At the DFT-PBEsol level, tetragonal Ag2 Mn1 S4 Sn1 [I$\bar{4}$2m] shows a frequency of the highest optical mode at Γ in the computed cell of 359.6 1/cm and a maximum local spin moment of 4.031 μB. According to hybrid DFT (HSE06), trigonal Al3 As1 Ga3 Sb5 [P3m1] has a calculated VBM–CBM gap of 0.7 eV. According to r2SCAN-L, monoclinic In3 N4 Ti1 [Pm] has a volume of 15 Å³/atom. According to rev-vdW-DF2, rhombohedral Br1 H1 Hf1 Te1 [R3m] has a volume of 21 Å³/atom. According to HISS, Ba2N2Br [C2/c] (-2.4% uniaxial strain along [100]) has a calculated VBM–CBM gap of 0.0 eV. According to PET-MAD-S 1.6 (machine-learned potential), rhombohedral Ca2 F1 N1 [R$\bar{3}$m] has an isotropic average of the lattice thermal conductivity tensor at 300 K of 6.563 W/(m K), a κ$_L$ (⊥ c, 300 K) of 7.952 W/(m K), a κ$_{ph}$ ∥ c at 300 K of 3.785 W/(m K) and a directionally averaged lattice thermal conductivity at 300 K without isotope scattering of 6.642 W/(m K). At the DFT (r2SCAN) level, tetragonal Ag3 Ba1 Pb1 [I4mm] shows a formation energy of -0.2 eV atom⁻¹. At the N12 level, Al5P4Sb [I-4m2] shows a formation energy of -0.4 eV atom⁻¹. At the DFT-PBEsol level, tetragonal Ag1 As1 Cu1 O4 [I$\bar{4}$] ([100], [001] shear strain component = +4.5%) shows a maximum local spin moment of 0.507 μB, a strain energy per atom of 1.891 meV/atom and a shear component of the stress tensor of 1.022 GPa. According to hybrid DFT (HSE06), NaLa2AgTe4 [P2/m] has a calculated VBM–CBM gap of 1.8 eV. At the r2SCAN+SOC level, orthorhombic Br4 Fr1 K3 [Cmmm] shows an electron band mass of 0.38 m_e. At the hybrid DFT (HSE06) level, tetragonal Al1 In2 La1 Zn1 [I4mm] (remark: without LO-TO splitting) shows a highest Γ-point phonon frequency of 335 1/cm.